Simulation summary

When the reaction O-H* + MoO2Cl2 → O-MoO2Cl* + HCl at a full inhibitor layer of HCOOH (bound by HCOOH + OH* → CHO2* + H2O; 4.5 per nm²) on a-Al₂O₃ (7.2 OH/nm²) (supercell area of 1.11 nm²) is calculated with optB88-vdW//r2SCAN+rVV10 (remark: not checked against measurements; an unconfirmed saddle; one patch of a glass that a learned potential made; the slab has a lower form), the transition-state energy (relative to the separated reactants) is 0.75 eV and the activation barrier (from the adsorbed state) is 1.82 eV.